Computed values

formula, system, theory, remark, normal component of the AlF kinetic energy after 154.67 fs [eV]
"fluorinated α-Al2O3(0001), with 15.3 bridging F per nm²", "recoil ejection of AlF from the surface, kick along the outward normal to the group AlF as a whole with ligands that it shared with its neighbours, which has 3 Al-O, 2 Al-F and 1 F-Al bonds to the surface and whose Al lies 0.84 Å below the highest atom, 1.37 nm² cell at 0 K, one trajectory after a recoil of 7.416 eV", r2SCAN molecular dynamics, "may be off, as the trajectory didn't conserve energy well", 0.21